Calculated properties

formula & case & method & remark & isotropic ¹³C hyperfine coupling constant [MHz] & anisotropic ¹³C HFC A_aniso (A∥ = A_iso + 2A_aniso) [MHz] & Voronoi atomic spin population ρ [electrons] \\
\hline
monoclinic zirconia & Si_Zr-C_O, charge +1, spin 1/2, on the O site with 4 Zr at a mean 2.21 Å, about C1 symmetry, nucleus: C with 1 O at 1.43 Å, 1 Si at 1.86 Å and 2 Zr at 2.38 to 2.79 Å, part of the defect and with the most spin & PBEsol on HSE06 geometries & this charge is never the stable one & 77.5 & 61.2 & 0.665 \\